DFT results

paramontroseite vanadium(IV) oxide(1 0 0) surface (Pnma), 9.3 Å film by r²SCAN → work function φ 5.90 eV; vs lab value: VO2 (P21/c): work function 4.81 eV
V6WMn (P4/mmm) by HSE06 → volume 13.0 Å3/atom
SrNiTeO6(11-20) surface (P312), 5.0 Å film by r²SCAN → magnetic moment 0.22 μB/atom
Ca4PbTe5 (I4/mmm) by PET-OMat-S (machine-learned potential) → formation enthalpy -1.40 eV atom⁻¹
NaTlS3 (Cm), neutral S antisite on the Tl site, 30-atom cell, from the pure elements by PBEsol → formation energy E_f 1.70 eV
Mo2S2SeTe (Cm) by rev-vdW-DF2 → direction-averaged hole mass mh (harmonic mean) 1.154 m_0
orthorhombic CaTiO3 (Pnma), Sc substituting for Ti, 1 in 8 by DD-r2SCANH → theoretical E_LUMO − E_HOMO 0.000 eV, net μ_spin per cell 1 μ_B, max. atomic spin moment ms 0.102 μ_B
Al7P6As (R3m), neutral P vacancy (site 5 of 6), 56-atom cell, from the pure elements by PBEsol → formation energy E_f 3.91 eV